formula, case, functional, remark, Fermi energy relative to the Si VBM at which charge states 0 and -1 are equally stable [eV]
Si vacancy close to the Si(001)/SiO2 interface in model no. 3, "3.3 Å into Si from interface 2, 4-fold Si-coordinated site", TASK, one site in one model; one charge is only metastable; a nearby site is lower; a lower state of another sort isn't counted; includes a wider rearrangement of the stack; the defect moves or rebonds away from this site; the same calculation in HSE06 missed its lab check, 1.08